Simulation summary

According to r2SCAN+U, Mg2Fe7O12 (magnesium iron oxide) (space group C2/c) has a calculated VBM–CBM gap of 1.0 eV.
According to HSE06, Ca3Pa2ZrN6 (space group C2/m) has a calculated VBM–CBM gap of 0.0 eV.
At the r2SCAN level, Y2MoCrC3 (yttrium molybdenum chromium carbide) (space group Cm) shows a calculated VBM–CBM gap of 0.0 eV.
At the r2SCAN level, MnNi5Ge (manganese nickel germanide) (space group P4/mmm) shows a calculated VBM–CBM gap of 0.0 eV.
According to HSE06, La4Ge2C (space group Cmce) has a calculated VBM–CBM gap of 0.0 eV.
According to HSE06, Li2PaPuSe4 (lithium protactinium plutonium selenide) (space group P2/m) has a calculated VBM–CBM gap of 0.0 eV.
According to HSE06, GeLi2Se4Zr (space group P2/m) has a calculated VBM–CBM gap of 0.4 eV.
At the r2SCAN level, intermetallic Y3Mg3Ir2Zn (space group P-62m) shows a calculated VBM–CBM gap of 0.0 eV.
According to r2SCAN, Ge2La2Si (space group C2/m) has a calculated VBM–CBM gap of 0.0 eV.
At the HSE06 level, K2NaVF6 (potassium sodium vanadium fluoride) (space group R-3m) shows a calculated VBM–CBM gap of 3.6 eV.
According to HSE06, HgIrF6 (mercury iridium fluoride) (space group R-3) has a calculated VBM–CBM gap of 2.0 eV.
According to r2SCAN+rVV10, BaSr2MnS4 (barium strontium manganese sulfide) (space group Cmcm) has a calculated VBM–CBM gap of 2.1 eV.
At the r2SCAN+U level, KFeIrO6 (potassium iron iridium oxide) (space group C2) shows a calculated VBM–CBM gap of 0.7 eV.
At the HSE06 level, CsSr2UO5 (cesium strontium uranium oxide) (space group Immm) shows a calculated VBM–CBM gap of 3.7 eV.
According to HSE06, Ca3Mn(SO4)2(OH)6·3H2O (space group P63/mmc) has a calculated VBM–CBM gap of 4.6 eV.
At the HSE06 level, KFeNbTe3 (potassium iron niobium telluride) (space group P21/m) shows a calculated VBM–CBM gap of 0.2 eV.